Calculated properties

* ordered In0.5Al0.5S (space group Ima2, no. 46), Ge replacing Al, 1/8 substitution: r²SCAN substitutional energy 3.32 eV
* SnIn2CdO6 (space group R3, no. 146), neutral antisite Cd on the In sublattice (site 2 of 2), 30-atom supercell, referenced to the pure elements: TPSS (remark: doubtful: it includes the strain energy of another functional's geometry) ΔEf 3.04 eV
* AlTi4C3 (space group P63/mmc, no. 194), Ni replacing Al, x_Ni = 16.7%: HSE06 electronic density of states near the Fermi level (within about 0.4 eV) 0.245 states/eV per atom
* nickel(111) surface, slab thickness = 14.0 Å: r²SCAN theoretical bandgap energy 0.00 eV; vs experimental value: bulk Ni (Fm-3m): band gap = 0 eV (a metal, no gap)
* Cu2MgSiS2Se2(110) surface (space group Fmm2, no. 42), slab thickness = 13.8 Å: N12-SX ionization potential (IP) 6.08 eV
* ordered Cs2.5K0.5Bi (space group P-6m2, no. 187): PBE0 theoretical largest Eg near the Fermi energy 0.860 eV, theoretical energy gap between occupied and unoccupied states 0.860 eV
* AlB4P3Sb2 (space group R3m, no. 160): r²SCAN+rVV10 median of the energy distribution of optical transitions 5.250 eV
* Ag5Al7 (space group P2/m), Si substituting for Al (next to 7 Ag and 5 Al), 1 in 14: HSE03 electronic density of states near the Fermi level (within about 0.4 eV) 0.294 states/eV per atom
* GaTl2LiF6(11-20) surface (space group P-3m1, no. 164), slab thickness = 8.8 Å: HSEsol theoretical bandgap energy 6.06 eV
* TaPtSSe3 (space group P3m1), Sb substituting for Se (site 3 of 3), 1 in 12: rVV10 substitutional energy 0.68 eV
* Nb4MoCN4 (space group P3m1), neutral Nb-on-Mo antisite, 40-atom cell: HSE06 electronic density of states near the Fermi level (within about 0.4 eV) 0.146 states/eV per atom
* tritin tetroxide (space group P21/c, no. 14), Ir replacing Sn (6-fold site), 1/12 substitution: LDA (remark: doubtful: it includes the strain energy of another functional's geometry) substitutional energy 3.64 eV
* delafossite silver indium oxide(10-10) surface (space group R-3m, no. 166), slab thickness = 5.7 Å: r²SCAN average nearest-neighbor distance ⟨dNN⟩ 2.036 Å, slab thickness between the outermost nuclei 6.778 Å, separation of the closest pair of atoms 1.949 Å
* vanadium monoxide(001) surface (space group P4/nmm, no. 129), slab thickness = 8.9 Å: SevenNet-l3i5 (machine-learned potential) (remark: doubtful) surface energy 1.06 J m⁻²
* Au3Ag2 (space group I4/mmm), neutral Ag interstitial, 25-atom cell: LDA electronic density of states near the Fermi level (within about 0.4 eV) 0.255 states/eV per atom
* ordered Mn3Si0.25Ge0.75 (space group Pm-3m, no. 221): r²SCAN+rVV10 (remark: doubtful: the cells may be in different spin or electronic states, so their differences needn't come from the stated change) electronic density of states near the Fermi level (within about 0.4 eV) 0.603 states/eV per atom, spin polarization near the Fermi level 32.88 %, maximum site-projected spin moment 3.233 Bohr magnetons, E_mix (ref. Mn3Ge and Mn3Si, both Fm-3m) -33.90 meV atom⁻¹
* Ca2SrTe3 (space group P-3m1, no. 164), Se replacing Te (next to 3 Ca and 3 Sr), 1/12 substitution: SevenNet-0 (machine-learned potential) substitutional energy -0.55 eV
* SnMnSe4, atomically thin sheet: r²SCAN workfunction 5.89 eV
* Pd3NiS4 (space group P42/m), neutral Ni vacancy, 32-atom cell: r²SCAN+rVV10 (remark: doubtful) net magnetic moment of the simulation cell (spin only) 0.370 Bohr magnetons, maximum site-projected spin moment 0.043 Bohr magnetons
* SnGeSSe (space group P21/m), sheet, 1 layer: r²SCAN+rVV10 theoretical minimum direct band gap 1.562 eV
* ordered Cs0.5Na2.5Bi(11-20) surface (space group P3m1, no. 156), slab thickness = 10.9 Å: HSE06 theoretical minimum direct band gap 0.508 eV
* In3N2P (space group R3), Al substituting for In (site 3 of 4), 1 in 12: r²SCAN lattice constant a 6.439 Å, lattice parameter c 18.00 Å, average bond length at the dopant site (4 nearest neighbors) 2.002 Å, volumetric strain based on volume per atom -3.466 %
* Al3Ni2CoZr2Hf (space group Amm2, no. 38): r²SCAN volume 15.6 Å³ per atom
* Au4Pd3 (space group Immm, no. 71), neutral Pd vacancy (next to 9 Au and 3 Pd), 35-atom supercell: r²SCAN electronic density of states near the Fermi level (within about 0.4 eV) 0.595 states/eV per atom